Calculated properties

| Compound | Symmetry | System | Theory | Result | measured |
|---|---|---|---|---|---|
| aluminum (Al) | P4₁32, #213 | (001) slab, film thickness 5.2 Å | HSE06 | electron work function 4.27 eV | Al (fcc, Fm-3m): work function = 4.41 eV ((001) face) |
| MgTi₅(112̄0) | P6̄m2, #187 | film thickness 7.3 Å | PBEsol | density of states within about 0.2 eV of the Fermi energy 1.259 states/eV per atom | - |